When a $\mathrm{As_{P}}$ center (8-fold site) in K$_2$P$_3$ in Fmmm (As doping level: 16.7%) is calculated with WC, the theoretical ε(lowest unoccupied) − ε(highest occupied) is 0.564 eV.
When a neutral $\mathrm{V_{S}}$ center (6-fold site) in Bi$_2$Sb$_2$S$_3$ in R$\bar{3}$m (simulation box of 28 atoms) is calculated with rVV10, the theoretical ε(lowest unoccupied) − ε(highest occupied) is 0.000 eV.
We ran HSE06 on V substituting for Zr (site 2 of 2) in Mg2Zr3O8 in C2/m (1 in 6) and found that its theoretical ε(lowest unoccupied) − ε(highest occupied) is 2.943 eV, its total spin magnetic moment of the cell is 1 μ_B and its maximum local spin moment is 0.963 μ_B.
We ran SCAN0 on a neutral $\mathrm{Hf_{V}}$ center in HfVO$_4$ in P2/c (simulation box of 24 atoms) and found that its theoretical ε(lowest unoccupied) − ε(highest occupied) is 3.976 eV, its total spin magnetic moment of the cell is 3 μ_B and its maximum local spin moment is 1.004 μ_B.
We ran HSE06 on a $\mathrm{Ag_{Pd}}$ center in PdSe$_2$ in P2$_1$/c (site fraction 1/12) and found that its theoretical ε(lowest unoccupied) − ε(highest occupied) is 0.000 eV.
We ran LDA on VTe4 in Cccm and found that its theoretical ε(lowest unoccupied) − ε(highest occupied) is 0.000 eV.
We ran r2SCAN on a $\mathrm{Rh_{Ge}}$ center (site 2 of 2) in Ge-III (site fraction 1/24) and found that its theoretical ε(lowest unoccupied) − ε(highest occupied) is 0.000 eV.
When a neutral $\mathrm{V_{Sn}}$ center in a sheet of Cu$_2$SnCl$_6$ (simulation box of 36 atoms) is calculated with HSE12s, the theoretical ε(lowest unoccupied) − ε(highest occupied) is 1.077 eV, the total spin magnetic moment of the cell is 4 μ_B and the maximum local spin moment is 0.756 μ_B.
When a $\mathrm{F_{O}}$ center (site 1 of 24) in K$_4$H$_4$Se$_2$Mo$_5$O$_{23}$ in C2 (site fraction 1/46) is calculated with DD-PBE0, the theoretical ε(lowest unoccupied) − ε(highest occupied) is 3.756 eV, the total spin magnetic moment of the cell is 1 μ_B and the maximum local spin moment is 0.510 μ_B.
When a neutral $\mathrm{In_{S}}$ center (site 2 of 4) in InGa$_3$S$_4$ in R3m (simulation box of 32 atoms) is calculated with r2SCAN+D3(BJ), the theoretical ε(lowest unoccupied) − ε(highest occupied) is 0.000 eV.
When Ga$_3$Al$_2$BAs$_6$ in P3m1 is calculated with LDA, the theoretical ε(lowest unoccupied) − ε(highest occupied) is 0.094 eV.
When In$_5$Al$_2$PAs$_6$ in Imm2 is calculated with LDA, the theoretical ε(lowest unoccupied) − ε(highest occupied) is 0.082 eV.